Calculated properties

| Formula | Functional | Remark | per-path rate constant for hopping in the lowest-barrier direction at 25 °C [s⁻¹] | per-path rate constant for hopping in the lowest-barrier direction at 100 °C [s⁻¹] | per-path rate constant for hopping in the lowest-barrier direction at 250 °C [s⁻¹] | per-path rate constant for hopping in the lowest-barrier direction at 400 °C [s⁻¹] |
|---|---|---|---|---|---|---|
| individual copper atom on otherwise adsorbate-free NiSi(010) (Pnma indexing, smallest lattice constant b) | transition-state theory on rev-vdW-DF2 with r²SCAN+rVV10's prefactor | the same calculation in r2SCAN+rVV10 missed its lab check on barriers; the adatom is metastable, as it's lower once it enters or rearranges the surface; the thin slab distorts; the surface is metastable, as it has a lower form | 30000 | 1.3e+06 | 9.4e+07 | 1e+09 |